Within PET-MAD, the (112) face of RuFeGe₃ (P4̄c2, No. 116) is found to have a ΔE_ads of undissociated H₂ (relaxed and computed with an ML potential) of -0.89 eV.

Within PET-MAD, the (01-11) surface of Ba5W4O15 (P-3m1) is found to have a ΔE_ads of undissociated H₂ (relaxed and computed with an ML potential) of -0.19 eV.

Within PET-MAD, the (131) face of NiYGe₂ (Cmcm, No. 63) is found to have a ΔE_ads of undissociated H₂ (relaxed and computed with an ML potential) of -0.56 eV.

Within PET-MAD, the (100) face of IrRh₂S₄ (C2/m, No. 12) is found to have a ΔE_ads of undissociated H₂ (relaxed and computed with an ML potential) of -0.10 eV.

Within PET-MAD, the (011̄2) face of Mo₆AsTe₆Br (R3̄, No. 148) is found to have a ΔE_ads of undissociated H₂ (relaxed and computed with an ML potential) of -0.40 eV.